Simulation summary

| formula | case | functional | remark | ΔE_ads, reactive, from the gas phase (exothermic < 0) [eV] |
|---|---|---|---|---|
| adsorption structure of SiH4 on bare, non-hydroxylated m-HfO2(001) | coverage 0.95 per nm², reacted: split into SiH3 (on Hf and O) and H (on Hf), 1 Si-H bond opened | ωB97M-V//r2SCAN+rVV10 | not checked against measurements; the surface is metastable, as it has a lower form; other products may be lower | -2.03 |
| atomic F adsorbed on α-cristobalite SiO2(101) with 2.4 OSiMe3 and 2.4 OH per nm² | coverage 0.61 per nm², reacted: on 1 Si, CH3 came loose from the slab, and in the surface 1 Si-C bond opened | r2SCAN+rVV10 | not checked against measurements; one of several forms of this termination; other products may be lower | -3.54 |